Calculated properties

Zr3In in P6_3/mmc by r2SCAN+SOC => formation energy -0.29 eV per atom
BaSrMgTeO6 in Cm by SevenNet-0 (machine-learned potential) => formation energy -2.32 eV per atom
ZrMoN2 in P-6 by r2SCAN => formation energy -1.17 eV per atom
Ca4MgZnP2As2 in Cm by r2SCAN+D3(BJ) (remark: doubtful: it includes the strain energy of another functional's geometry) => formation energy -1.23 eV per atom
In4Al4PAs7 in R3m by AM05 (remark: doubtful: it includes the strain energy of another functional's geometry) => formation energy -0.29 eV per atom
Mn2Pt3 in I4/mmm by r2SCAN (remark: not the ground state) => formation energy -0.57 eV per atom
MnNi3Ga2 in P-3m1 by r2SCAN+rVV10 => formation energy -0.39 eV per atom
TiAg2 in P4/nmm by r2SCAN+rVV10 => formation energy -0.03 eV per atom
Be4TeS3 in Pm by r2SCAN+rVV10 => formation energy -0.91 eV per atom
Ga5BSb6 in Pmm2 by r2SCAN+D3(BJ)-ATM => formation energy -0.07 eV per atom
CsTlO2 in R-3m by r2SCAN => formation energy -1.05 eV per atom
ZrPdSn in P63mc by MACE-MPA-0 (machine-learned potential) => formation energy -0.75 eV per atom
Mo4S2Se5Te in P3m1 by r2SCAN+rVV10 => formation energy -0.52 eV per atom
YNi2Zn in P6_3/mmc by PBEsol => formation energy -0.40 eV per atom
HfZrGe2Sb2 in Imma by mBEEF => formation energy -0.59 eV per atom
TeSe2 in C2 by PET-MAD-S 1.6+D3(BJ) (machine-learned potential) (remark: doubtful: it relaxed to a cell whose proportions differ from the given one's by over 8%) => formation energy -0.01 eV per atom
ZnCN2 in R-3m by PET-OMat-S (machine-learned potential) => formation energy -0.08 eV per atom
BaScSiF in P4/nmm by PET-MAD-S 1.6 (machine-learned potential) => formation energy -1.95 eV per atom
In2GaAl2N5 in R3m by r2SCAN+D3(BJ)-ATM => formation energy -0.73 eV per atom
BiAsS3 in Pmn2_1 by PET-OMAD-S+D3(BJ) (machine-learned potential) => formation energy -0.35 eV per atom
Ti3TaCN3 in P4/mmm by r2SCAN => formation energy -1.59 eV per atom
Ti3Ta in Cmcm by PBEsol => formation energy 0.05 eV per atom
ZrCuGe2 in P4/nmm by optB88-vdW => formation energy -0.47 eV per atom
Sc2RuNi in P4/mmm by r2SCAN+rVV10 => formation energy -0.60 eV per atom